* La2Ir5P2 (P4/mmm, tetragonal): r²SCAN (ρλ)_max (worst transport axis) 67.8 ×10⁻¹⁶ Ω m²
* ScHf2Pd4Si4 (Immm, orthorhombic): r²SCAN (ρλ)_max (worst transport axis) 36.5 ×10⁻¹⁶ Ω m²
* TaV (Cmcm, orthorhombic): r²SCAN (ρλ)_max (worst transport axis) 26.5 ×10⁻¹⁶ Ω m²
* Ti2FeRh (P4/mmm, tetragonal): r²SCAN (ρλ)_max (worst transport axis) 12.5 ×10⁻¹⁶ Ω m², transport spin polarization P_t 29 %